bare GaN(10-10) surface, ordered monolayer of the sulfonic acid C6H6O3S (R-SO3H → RSO3* + H*, R = phenyl, H* on a surface anion), 2.43 molecules per nm², 2 per cell / rev-vdW-DF2 (remark: this kind of calculation missed its lab check) / d_SAM (top uncoated-surface atom to top adsorbate atom, excl. H) 5.0 angstrom
SiO2(0001) (α-quartz, 9.7 geminal SiOH/nm²), ordered monolayer of the aminosilane C15H36N2Si (O-H* + R-SiMe2(NMe2) → O-SiMe2R* + HNMe2, R = 11-aminoundecyl), 3.25 molecules per nm², 2 per cell / rev-vdW-DF2 (remark: this kind of calculation missed its lab check) / d_SAM (top uncoated-surface atom to top adsorbate atom, excl. H) 11.5 angstrom
pristine m-ZrO2(-111), ordered monolayer of the carboxylic acid C13H23F3O2 (R-COOH → RCOO* + H*, R = 12,12,12-trifluorododecyl, H* on a surface anion), 4.51 molecules per nm², 2 per cell / rev-vdW-DF2 (remark: this kind of calculation missed its lab check) / d_SAM (top uncoated-surface atom to top adsorbate atom, excl. H) 14.6 angstrom
bare rutile GeO2(110), ordered monolayer of the carboxylic acid C19H38O2 (R-COOH → RCOO* + H*, R = octadecyl, H* on a surface anion), 3.74 molecules per nm², 2 per cell / rev-vdW-DF2 (remark: this kind of calculation missed its lab check; sensitive to the slab's thickness) / d_SAM (top uncoated-surface atom to top adsorbate atom, excl. H) 16.7 angstrom
unmodified palladium (111), ordered monolayer of the carboxylic acid C11H5F17O2 (R-COOH → RCOO* + ½ H2, R = 1H,1H,2H,2H-perfluorodecyl), 2.54 molecules per nm², 1 per cell / rev-vdW-DF2 (remark: this kind of calculation missed its lab check; r2SCAN+rVV10's magnetism here may be an artefact; without spin, though the layer may be magnetic) / d_SAM (top uncoated-surface atom to top adsorbate atom, excl. H) 11.6 angstrom
uncovered (0001) surface of the hexagonal phase of La2O3, ordered monolayer of the carboxylic acid C19H38O2 (R-COOH → RCOO* + H*, R = octadecyl, H* on a surface anion), 4.99 molecules per nm², 2 per cell / rev-vdW-DF2 (remark: this kind of calculation missed its lab check; includes a rearrangement of the surface) / d_SAM (top uncoated-surface atom to top adsorbate atom, excl. H) 19.6 angstrom
unmodified tantalum (110), ordered monolayer of the sulfonic acid C6H6O3S (R-SO3H → RSO3* + ½ H2, R = phenyl), 3.72 molecules per nm², 2 per cell / rev-vdW-DF2 (remark: this kind of calculation missed its lab check; a ring has leant over, and binds through its carbons) / d_SAM (top uncoated-surface atom to top adsorbate atom, excl. H) 4.9 angstrom
unmodified silver (111), ordered monolayer of the carboxylic acid C7HF5O2 (R-COOH → RCOO* + ½ H2, R = pentafluorophenyl), 3.47 molecules per nm², 2 per cell / rev-vdW-DF2 (remark: this kind of calculation missed its lab check) / d_SAM (top uncoated-surface atom to top adsorbate atom, excl. H) 7.1 angstrom
bare rutile TiO2(110), ordered monolayer of the thiol C6H5F9S (R-SH → RS* + H*, R = 1H,1H,2H,2H-perfluorohexyl, H* on a surface anion), 3.49 molecules per nm², 2 per cell / rev-vdW-DF2 (remark: this kind of calculation missed its lab check; sensitive to the slab's thickness; protons moved, so the layer isn't quite the equation's product) / d_SAM (top uncoated-surface atom to top adsorbate atom, excl. H) 8.7 angstrom
unmodified platinum (111), ordered monolayer of the carboxylic acid C11H5F17O2 (R-COOH → RCOO* + ½ H2, R = 1H,1H,2H,2H-perfluorodecyl), 3 molecules per nm², 1 per cell / rev-vdW-DF2 (remark: this kind of calculation missed its lab check) / d_SAM (top uncoated-surface atom to top adsorbate atom, excl. H) 13.0 angstrom
bare Ir(111), ordered monolayer of the thiol C10H5F17S (R-SH → RS* + ½ H2, R = 1H,1H,2H,2H-perfluorodecyl), 2.24 molecules per nm², 1 per cell / rev-vdW-DF2 (remark: this kind of calculation missed its lab check) / d_SAM (top uncoated-surface atom to top adsorbate atom, excl. H) 10.0 angstrom
bare AlN(10-10), ordered monolayer of the carboxylic acid C7HF5O2 (R-COOH → RCOO* + H*, R = pentafluorophenyl, H* on a surface anion), 3.24 molecules per nm², 2 per cell / rev-vdW-DF2 (remark: this kind of calculation missed its lab check) / d_SAM (top uncoated-surface atom to top adsorbate atom, excl. H) 7.0 angstrom